[HSE06] V_O with added H near the a-HfO₂/a-InGaZnO₄ interface, 1.9 angstroms inside the HfO₂ (amorphous) from interface 1 (remark: one site in one model; includes a wider rearrangement of the stack; a lower structure may be missing; the passivant doesn't stay bonded at the defect; not checked against measurements): binding energy (positive if bound) relative to interstitial H 5.6 Å into the amorphous HfO₂, Fermi level at the VBM of amorphous InGaZnO₄ = 0.37 eV, H dissociation energy to interstitial H 5.6 Å into a-HfO₂, E_F at the CBM of a-InGaZnO₄ = 0.37 eV